crystal, space group, system, method, result
MgVF₆, "R-3, No. 148", "neutral F self-interstitial, calculated in a cell of 32 atoms", optB88-vdW, electronic density of states near the Fermi level (within about 0.4 eV) 0.436 states/eV per atom; spin polarisation near the Fermi level 94.18 %; total spin magnetic moment of the cell 2.99 μ_B; highest spin moment of any atom 0.851 μ_B
BaCaCuAl, "R3m, No. 160", "Ni replacing Al, substituted fraction x = 1/7", HSE06, electronic density of states near the Fermi level (within about 0.4 eV) 0.715 states/eV per atom
Ti₃IrRh₂, "P4/mmm, No. 123", -, PBEsol, electronic density of states near the Fermi level (within about 0.4 eV) 1.030 states/eV per atom
PdNiGe, "P4/nmm, No. 129", -, LDA, electronic density of states near the Fermi level (within about 0.4 eV) 0.224 states/eV per atom
Ta₂Mo₃, "I4/mmm, No. 139", -, SOGGA, electronic density of states near the Fermi level (within about 0.4 eV) 0.562 states/eV per atom
BaMnNiP₂, "I-4m2, No. 119", "Cd replacing Mn, substituted fraction x = 1/5", r2SCAN, electronic density of states near the Fermi level (within about 0.4 eV) 0.580 states/eV per atom
Pd₉Au₂Zn, "P4/mmm, No. 123", -, HSE06, electronic density of states near the Fermi level (within about 0.4 eV) 0.702 states/eV per atom
NiAl₃, "Pmmm, No. 47", "Zn replacing Ni, substituted fraction x = 1/8", optB88-vdW, electronic density of states near the Fermi level (within about 0.4 eV) 0.382 states/eV per atom